DFT results

At the scalar-relativistic r2SCAN level, a pair of neutral Si and Rb atoms in vacuum (lowest-energy electronic state found) shows an energy of the highest occupied orbital at an internuclear distance of 0.2 Å of -1.25 eV, an energy of the highest occupied orbital at an internuclear distance of 0.25 Å of -4.51 eV, an energy of the highest occupied orbital at an internuclear distance of 0.3 Å of -4.24 eV, an energy of the highest occupied orbital at an internuclear distance of 0.35 Å of -4.11 eV, an energy of the highest occupied orbital at an internuclear distance of 0.4 Å of -4.16 eV and an energy of the highest occupied orbital at an internuclear distance of 0.45 Å of -3.70 eV.